Hf(NMe2)4 adsorbed on Ge(100)-(2×1), with one SH and one H on each dimer, and every SH on the same side of the row, coverage 0.78 per nm², reacted: HfC8H25N4 (with H from the surface, on S) | ωB97M-V//r2SCAN+rVV10 (remark: not checked against measurements; other products may be lower) | reactive chemisorption energy, gas-phase reference (negative = exothermic): -1.39 eV
hexafluorobutadiene adsorbed on bare β-Si3N4(0001), coverage 0.67 per nm², reacted: split into C2F3 (on N and Si), C2F2 (on N and Si) and F (on Si), 1 C-C and 1 C-F bonds opened | rev-vdW-DF2//r2SCAN+rVV10 (remark: not checked against measurements; the surface is metastable, as it has a lower form; other products may be lower) | reactive chemisorption energy, gas-phase reference (negative = exothermic): -7.34 eV
SiMe4 adsorbed on chlorinated rutile TiO2(110), with 2.6 terminal Cl and 2.6 bridging Cl per nm², coverage 0.87 per nm², reacted: split into SiC2H6 (on Cl and O) and C2H6 (unbound), 2 Si-C bonds opened and 1 C-C bond formed | r2SCAN+rVV10 (remark: not checked against measurements; depends on the slab's thickness; other products may be lower) | reactive chemisorption energy, gas-phase reference (negative = exothermic): -1.21 eV
CF$_{2}$ adsorbed on a bare IrO$_{2}$(110) slab, coverage 0.83 per nm², reacted: split into CF (on Ir and O) and F (on Ir), 1 C-F bond opened | r2SCAN+rVV10 (remark: this method missed its lab check; the thin slab distorts; other products may be lower) | reactive chemisorption energy, gas-phase reference (negative = exothermic): -4.76 eV
HBr on the AlN(0001) surface with three F atoms per four top-layer Al, coverage 1.00 per nm², reacted: split into Br (on Al) and H (on F), 1 Br-H bond opened | r2SCAN+rVV10 (remark: not checked against measurements; the slab has an unscreened polarization field; other products may be lower) | reactive chemisorption energy, gas-phase reference (negative = exothermic): -1.37 eV
hydroxylated monoclinic HfO$_{2}$(001) (7.6 bridging OH per nm²) with adsorbed F$_{2}$, coverage 0.95 per nm², reacted: split into 2 × F (on Hf), 1 F-F bond opened | rev-vdW-DF2//r2SCAN+rVV10 (remark: not checked against measurements; other products may be lower) | reactive chemisorption energy, gas-phase reference (negative = exothermic): -3.90 eV
HBr on the fluorinated (111) surface of bixbyite In$_{2}$O$_{3}$ carrying 10.1 F atoms per nm², coverage 0.56 per nm², reacted: split into Br (on In) and H (on F), 1 Br-H bond opened | ωB97M-V//r2SCAN+rVV10 (remark: not checked against measurements; one of several forms of this termination; other products may be lower) | reactive chemisorption energy, gas-phase reference (negative = exothermic): -1.64 eV
O$_{3}$ on (2×2)-reconstructed GaAs(100) terminated in As–S bonded pairs, coverage 0.78 per nm², reacted: split into 3 × O (on As and Ga), 2 O-O bonds opened | rev-vdW-DF2//r2SCAN+rVV10 (remark: not checked against measurements; other products may be lower) | reactive chemisorption energy, gas-phase reference (negative = exothermic): -6.95 eV
CF3 adsorbed on Si(111), with one H on each top Si atom, coverage 0.87 per nm², reacted: CHF3 (with H from the surface, unbound) | ωB97M-V//r2SCAN+rVV10 (remark: not checked against measurements; other products may be lower) | reactive chemisorption energy, gas-phase reference (negative = exothermic): -1.35 eV
MoCl$_{5}$ on GaN(0001) terminated by a 3:1 mix of OH and H$_{2}$O on the top Ga atoms, coverage 0.95 per nm², reacted: split into MoOCl4 (with O from the surface, unbound) and Cl (on Ga), 1 Mo-Cl bond opened | ωB97M-V//r2SCAN+rVV10 (remark: not checked against measurements; the slab has an unscreened polarization field; the surface is metastable, as it has a lower form; other products may be lower) | reactive chemisorption energy, gas-phase reference (negative = exothermic): -2.71 eV
OH adsorbed on hydroxylated α-Al2O3(0001), with 5.1 terminal OH and 5.1 bridging OH per nm², coverage 0.73 per nm², reacted: OH2 (with H from the surface, on Al) | HSE06-D3//r2SCAN+rVV10 (remark: not checked against measurements; other products may be lower) | reactive chemisorption energy, gas-phase reference (negative = exothermic): -1.19 eV
SiH$_{2}$I$_{2}$ adsorbed on the chlorine-terminated Si$_{0.5}$Ge$_{0.5}$(100) surface with a (2×1) dimer reconstruction and a single Cl on each dimer atom, coverage 0.82 per nm², reacted: split into SiH2ClI (with Cl from the surface, unbound) and I (on Ge), 1 I-Si bond opened | ωB97M-V//r2SCAN+rVV10 (remark: not checked against measurements; one random arrangement of the alloy; other products may be lower) | reactive chemisorption energy, gas-phase reference (negative = exothermic): -0.79 eV
CF$_{2}$ on InP(100)-(2×2) whose top layer is P dimers, each capped by one H, coverage 0.72 per nm², reacted: its C on 2 P, inserted into a surface bond, and in the surface 1 P-P bond opened | rev-vdW-DF2//r2SCAN+rVV10 (remark: not checked against measurements; other products may be lower) | reactive chemisorption energy, gas-phase reference (negative = exothermic): -2.13 eV
MoO2Cl2 adsorbed on fluorinated rutile GeO2(110), with 5.6 terminal F and 5.6 bridging F per nm², coverage 0.93 per nm², reacted: MoO2FCl2 (with F from the surface, on Ge) | ωB97M-V//r2SCAN+rVV10 (remark: not checked against measurements; depends on the slab's thickness; other products may be lower) | reactive chemisorption energy, gas-phase reference (negative = exothermic): -0.56 eV